With DFT-PBEsol, we obtain for trigonal silver zirconium selenide AgZrSe₂ (P3̄m1, #164) an elastic stiffness constant C13 of 71.25 GPa, an elastic stiffness constant C33 of 126.9 GPa, an elastic stiffness constant C44 of 24.50 GPa, a direction-averaged ωp of 3.914 eV, an intraband plasma energy for polarisation parallel to the basal plane of 4.601 eV and a Drude plasma energy ħω_p along the c axis of 1.903 eV. Calculations on tetragonal Hf-Pd-Ga compound HfPdGa₂ (P4/mmm, #123) with DFT-HSE06 yield an elastic stiffness constant C13 of 97.69 GPa, an elastic stiffness constant C33 of 194.7 GPa, an elastic stiffness constant C44 of 73.57 GPa, a VRH Poisson's ratio of 0.312, a polycrystalline P-wave velocity of 4.425 km s⁻¹ and a transverse wave speed cT in a polycrystalline solid of 2.311 km s⁻¹.